## Si–N bond scission by aqueous HF/H₃PO₄ in the SiN_x model cluster Si(NHSiH₃)₂(NH₂)-NH₂, 3 further explicit waters, etchant at 1 mol/L, its parts already together, associative path
ωB97M-V/SMD//B3LYP-D4 results
remark: this method missed its lab check
electronic energy ΔE of the prereaction complex referenced to the free reactants: -81.6 kJ mol⁻¹
electronic energy of transition state 1 (silicon–fluorine bond formation) referenced to the infinitely separated reactants: -81.1 kJ mol⁻¹
electronic energy change on forming the intermediate adduct from the isolated reactants: -167.6 kJ mol⁻¹
electronic energy of the second transition state (Si–N bond breaking) with respect to the isolated reactants: -109.8 kJ mol⁻¹
electronic energy of the exit-channel complex relative to the separated-reactant asymptote: -161.8 kJ mol⁻¹

## gallium phosphide (GaP) (F-43m), interstitial Ni atom at the P-type core of a perfect 60-degree dislocation, Burgers vector 1/2⟨110⟩, line along ⟨110⟩, glide plane (111), core structure: glide set, with a 5/7 ring and a single period, one defect per 15.4 Å of line
r2SCAN meta-GGA results
dNN(Ni) at the dislocation core, q = 0: 2.10 Å
Löwdin charge on Ni at the dislocation core in charge state 0: 0.51 e
distance from the dislocation core center to the most stable site, q = 0: 0.8 Å
ΔV/V (Voronoi) of its most favorable site in the clean core (q = 0): 0.0 %

## (101) α-cristobalite SiO₂ bearing 4.9 NH₂ groups per nm², etch step (*O)2Si(OH)2 + H2O(g) + H2O(g) → (*O)Si(OH)3 + *OH + H2O(g) (H2O breaking the Si-O back bond, with a second H2O as the proton's relay; once the site has reacted with 1 H2O), 1.63 nm² cell
HSE06-D3(BJ)//r²SCAN+rVV10 results
remark: the surface is metastable, as it has a lower form
lowest unoccupied energy level of the slab relative to vacuum after the reaction step and removal of any gaseous product: -0.94 eV

## silicon nitride (Si₃N₄) (P31c), α-Si3N4-type structure, in shear on (0001) along [11-20], other stresses relaxed
r2SCAN meta-GGA results
remark: the indices depend on the axes' setting, which may be turned 180° about c from the usual one
modulus of rigidity at low strain: 136 GPa

## TeO₂ in non-crystalline form, reaction Te-O + NH3 → Te-NH2 + H-O of one molecule with one Te-O bond, at one 2.03 Å bond picked as typical, with the attacked Te bonded to 4 O, and the leaving O to 2 Te at an angle of 123° to the bond
transition-state theory on r²SCAN+rVV10 results
remark: not checked against measurements; a learned potential made the glass; other bonds change too; includes the molecule's move from another atom, where it may react more easily; the attacked bond doesn't fully break; no tunnelling or back reaction
pre-exponential factor including the ZPE term at 25 °C (log10 of the value in s⁻¹): 14.4
base-10 logarithm of the unimolecular rate constant in s⁻¹ for reaction of the pre-reactive complex at 400 °C: -4.6
pre-exponential factor including the ZPE term at 400 °C (log10 of the value in s⁻¹): 13.3
base-10 logarithm of the unimolecular rate constant in s⁻¹ for reaction of the pre-reactive complex at 900 °C: 2.7
pre-exponential factor including the ZPE term at 900 °C (log10 of the value in s⁻¹): 13.0

## silicon-I, substitutional Ga atom complexed with a substitutional Pt atom (GaSi–PtSi), in its lowest form at each charge
DD-r²SCAN results
relaxation volume of the defect with charge 0: 1.9 Å³
biaxial strain coefficient of the defect formation energy ((001) plane, tensile positive), lowest value over all orientations, charge state 0: -56 meV/%
upper bound over defect orientations of the formation energy change per unit tensile biaxial strain in the (001) plane, defect charge 0: 6 meV/%
strain derivative of the defect formation energy for uniaxial stress along [110] (tensile strain positive), charge state 0, minimum over defect orientations: -77 meV/%
dE_f/dε for uniaxial stress ∥ [110] (ε > 0 in tension, q = 0, max. over orientations): 25 meV/%

## interstitial C atom close to the interface between SiO₂ and 4H-SiC(1-100), 0.6 Å into the amorphous SiO2 from interface 2, bonded to 1 O + 1 Si at charge +2, bonded to 3 Si at charge -2
HSE06 hybrid DFT results
remark: one site in one model; one charge is only metastable; includes a wider rearrangement of the stack; its rebonding leaves an atom further out short of a bond; the defect moves or rebonds away from this site; this method missed its lab check
thermodynamic transition level ε(-1/-2) relative to the 4H-SiC valence band maximum: 3.58 eV
EC − E(-1/-2) for 4H-SiC: -0.45 eV
defect level (-1/-2) above EV of a-SiO₂: 6.06 eV
E_CBM(a-SiO₂) − ε(-1/-2): 1.41 eV

## rock-salt AlN co-doped with 16.7 at.% Li and 16.7 at.% P (cation basis), stress-free, one quasi-random Al32Li8P8N48 cell
r²SCAN+rVV10 results
effective number of nearest neighbors of N: 4.5
average length of bonds to N: 1.923 Å

## one Al adatom on the Cu(100) surface biaxially compressed by 1.5%
RPBE results
remark: the same calculation in r2SCAN+rVV10 missed its lab check on metal adatoms
energy change on adsorbing an isolated atom on the surface (negative if bound): -3.008 eV

## CH₃C(CH₂)NH₂ adsorbed on η2-CuAl(001) terminated by Al and Cu (axes b < c < a)
detailed balance with unit sticking on rev-vdW-DF2 results
remark: this method missed its lab check on binding energies
log10 of the thermal desorption rate constant k_des in s⁻¹ at 200 °C: -1.7
log10 of the thermal desorption rate constant k_des in s⁻¹ at 300 °C: 1.9
log10 of the thermal desorption rate constant k_des in s⁻¹ at 400 °C: 4.4

## Pt(111), with a quarter layer of O in fcc hollows (2×2), O atom (in C8H10O2Ru; bonded to C; the lower in binding energy of 2 such) of the adsorbed product of the step Ru(dmbd)(CO)3 → Ru(dmbd)(CO)2* + CO* (dmbd = 2,3-dimethylbutadiene), coverage 0.94 per nm²
RPBE ΔSCF on r²SCAN+rVV10 geometries results
remark: its lab check passed, but had no case like this; the program warned about the relaxation's electronic state; the product may have lower forms
EB(O 1s) (EF = 0, calibrated to one experimental line): 531.00 eV

## cyclo[CH(CH₂CH₃)CH₂CH₂CH₂CH₂]* on Al-terminated NiAl(100)
detailed balance with unit sticking on r²SCAN+rVV10//rev-vdW-DF2 results
remark: the same calculation in rev-vdW-DF2 missed its lab check on binding energies
log10 of the thermal desorption rate constant k_des in s⁻¹ at 200 °C: 11.1
log10 of the thermal desorption rate constant k_des in s⁻¹ at 300 °C: 12.0
log10 of the thermal desorption rate constant k_des in s⁻¹ at 400 °C: 12.6

## Nb₄N₃ (I4/mmm), Y substituting for Nb (YNb), the lowest of the inequivalent sites
PBEsol on r²SCAN geometries results
remark: not checked against measurements
solution energy of Y relative to bulk Y and bulk Nb: -0.31 eV

## sapphire (alumina), C substituting for O complexed with C substituting for O (CO–CO), charge -1, spin 1/2, about C1 symmetry, nucleus: O with 4 Al at 1.83 to 2.10 Å, 3.56 Å from the atom with the most spin
r²SCAN on HSE06 geometries results
remark: in a test radical the isotropic part was over 25% off the all-electron value
¹⁷O isotropic hyperfine coupling constant: -10.9 MHz
anisotropic ¹⁷O hyperfine coupling constant b (A∥ = a + 2b): -1.94 MHz

## trimolybdenum silicide (Mo₃Si) (Pm-3n), Cr3Si-type structure, in shear on (001) along [010], other stresses relaxed
RPBE results
remark: not checked against measurements; in r2SCAN an instability sets in before the peak
engineering shear strain at peak shear stress: 35 %

## freestanding HfO₂ membrane with (001) faces and 2 cation layers, derived from the polar oIII polymorph (Pca2_1), polar axis c, with 2 H2O taken up on each face per 26 Å² cell
HSE06 on r²SCAN+rVV10 geometries results
remark: not checked against measurements; it may have no barrier to the lower form; sensitive to the arrangement of H; only metastable; the k-mesh can miss a band edge
bulk-referenced electron affinity (positive polarization face): 0.01 eV
electron affinity χ of the negatively poled surface, referenced to the bulk conduction band minimum: 0.44 eV

## In-Ga-Zn oxide (amorphous, 2:1:3 metal atomic ratio), Ga atom (bonded to 4 O at 1.81 to 1.89 Å), defect-free, quenched sample 4
HSE06 on r²SCAN geometries results
remark: such values missed their lab check; a learned potential made the glass
C_Q(⁷¹Ga): 15.9 MHz

## HZO (HfZrO₄) (Pc), S substituting for O (SO), on the O site with 2 Hf + 2 Zr neighbours at a mean 2.19 Å, net spin 1 μB at charge +5 and 0 μB at charge +4, in a metastable form at charge +4
HSE06 hybrid DFT results
remark: it has rearranged away from the named sites; one charge is never the lowest (negative U); an unsure charge correction; one vibration describes it poorly; a lower structure may be missing; such barriers missed their lab check, and real ones can be far lower
classical electron trapping barrier from configuration-coordinate potential energy curves, defect charge +5 before capture: 2.28 eV
Eb (Marcus), electron capture, q = +5: 0.92 eV

## freestanding ZrO₂ membrane with (001) faces and 6 cation layers, derived from the polar oIII polymorph (Pca2_1), polar axis c, 1×2 cell, with 2 × (OH⁻ added on the positive face and H⁺ added on the negative face), doped with 1 Ta for Zr and 1 N for O per 53 Å² cell, dopants in the outermost cation layer at the polarization's negative face
PBEsol on r²SCAN+rVV10 geometries results
remark: the same calculation in r2SCAN+rVV10 missed its lab check
Ta segregation energy relative to the central layer of the film, negative for favorable segregation: -0.915 eV per Ta

## the reaction Co(tmeda)Cl* → CoCl* + tmeda* on Co/Si-terminated CoSi2(110), tmeda: tetramethylethylenediamine
r²SCAN+rVV10//rev-vdW-DF2 results
remark: this method puts whole depositions too far uphill
energy change of the surface reaction, each species adsorbed on its own: -0.67 eV

## wurtzite aluminum nitride, Sb substituting for N (SbN), charge -1, spin 1/2, about Cs symmetry, nucleus: Al with 4 N at 1.86 to 1.90 Å, 4.92 Å from the atom with the most spin, mean of 2 alike
HSE06 hybrid DFT results
remark: the isotropic part lacks core polarization
isotropic ²⁷Al HFCC: 41.1 MHz
axial part b of the aluminum-27 hyperfine interaction (A∥ = A_iso + 2b): 1.55 MHz

## beta-gallium oxide (C2/m), Li substituting for Ga complexed with Ti substituting for Ga (LiGa–TiGa), charge +2, spin 3/2, on the Ga site with 4 O at a mean 1.84 Å and the Ga site with 6 O at a mean 2.00 Å, about Cs symmetry, nucleus: Ti with 6 O at 1.88 to 2.13 Å, part of the defect, 3.65 Å from the atom with the most spin
r²SCAN on HSE06 geometries results
remark: the ground state is unsure
Voronoi spin population of the atom: -0.002 electrons

## In-Ga-Zn oxide (amorphous, 3:2:1 metal atomic ratio), Ga atom (bonded to 5 O at 1.87 to 2.17 Å), defect-free, quenched sample 6
r2SCAN meta-GGA results
remark: such values missed their lab check; a learned potential made the glass; the sign means little, as η is near 1
C_Q(⁷¹Ga): -13.2 MHz
EFG asymmetry parameter η: 1

## bare MgO(100) surface, ordered monolayer of the phosphonic acid C10H6F17O3P (R-PO(OH)2 → RPO3H* + H*, R = 1H,1H,2H,2H-perfluorodecyl, H* on a surface anion)
rev-vdW-DF2 results
remark: not checked against measurements; a small difference, which magnifies errors
ΔE per added molecule (2.84 → 3.25 molecules/nm², ΔE < 0 favorable): -4.9 eV

## reaction Mo(CH2CHCH2)Cp(CO)2* → Mo(cyclo[CCHCHCHCH])(CH2CHCH2)(CO)2* + H* on Mo(111)
harmonic transition-state theory on optB88-vdW//rev-vdW-DF2 results
remark: the same calculation in rev-vdW-DF2 missed its lab check on barriers
log10 of the forward rate constant in s⁻¹ at 200 °C: 7.5
log10 of the forward rate constant in s⁻¹ at 300 °C: 8.5
log10 of the forward rate constant in s⁻¹ at 400 °C: 9.2
common logarithm of the rate constant of the back reaction in s⁻¹ per site, at 300 °C and unit coverages: 5.7

## GaN(10-10), with one F on each top Ga and one H on each top N, recoil ejection of NH from the surface, kick along the outward normal to the group NH as a whole, which has 3 N-Ga bonds to the surface and whose N lies 1.60 Å below the highest atom, 0.99 nm² cell at 0 K
r2SCAN meta-GGA results
mean length of its N-Ga bonds to the surface before the kick: 1.94 Å
intragroup N-H bond length before the kick: 1.03 Å
sum of Bader charges over the group's atoms prior to recoil: -1.02 e
Bader charge on the kicked N atom before the kick: -1.52 e
mean Bader charge on the bonded Ga neighbors before the kick: 1.67 e

## oxygen interstitial (O_i) in the vicinity of the bixbyite In₂O₃(001)–amorphous Al₂O₃ interface, 2.7 Å into the amorphous Al2O3 from interface 2, bonded to 1 Al + 1 In + 1 O at charge +2, bonded to 2 Al + 2 In at charge -2
r2SCAN meta-GGA results
remark: one site in one model; a metastable level in HSE06; the glass itself may hold the carrier; its depth differs with its charge; the same calculation in HSE06 missed its lab check
+1/0 transition level above the VBM of bixbyite In₂O₃: 0.48 eV

## anatase TiO2 (I41/amd) with W on 6.25% of the Ti sites (1.8×10²¹ cm⁻³), periodic array of neutral dopants, at the undoped r2SCAN lattice, no spin-orbit coupling
TASK on r²SCAN geometries results
remark: the same calculation in HSE06 missed its lab check
rigid-band optical mass m*_opt along c of the undoped crystal at matched electron density: 20.8 m₀
optical effective mass for E ⊥ c (pure host, rigid bands, equal electron count): 0.995 m₀

## Mg-Ge co-doped h-BN-like GaN (8.33% Mg, 8.33% Ge of cation sites), constrained to be planar, stress-free, one quasi-random Ga40Mg4Ge4N48 cell
GGA-PBEsol results
remark: the same calculation in HSE06 missed its lab check
calculated E_gap (counting any defect levels): 1.16 eV

## a Si dangling bond (backed by two Si and one O) with added OH near the interface of SiO2 on Si(001), 1.3 Å into the Si from interface 1
r2SCAN meta-GGA results
remark: one site in one model; shallow levels aren't counted; a lower structure may be missing; its depth differs with its charge
Fermi-level-independent charge state within the band gap of Si: 0.00 e

## a single Sb adatom at an A step (with a square microfacet) of Ru(0001)
r²SCAN+rVV10 results
remark: this method missed its lab check on barriers; the slab's magnetism may be an artefact
upper-terrace diffusion barrier (hopping): 0.207 eV
ledge diffusion barrier, hopping at the foot of the step: 0.615 eV
E_hop for descent over the step (from the upper edge): 0.456 eV
ESB for a descending hop (descent transition state relative to terrace transition state): 0.378 eV

## Mn at the coincidence interface of Mo(110) with two sheets of graphene, one solute atom per 1.12 nm², matched at 16:22 surface cells, rotated by 6.2°, graphene strained by -0.1% and -2.6%
RPBE+D4 results
remark: not checked against measurements; an idealized interface, with no sites tried inside the graphene; its dispersion energy is unsure; its electronic state is unsure
E_seg,min (from a bulk Mo substitutional site, negative if bound): -0.41 eV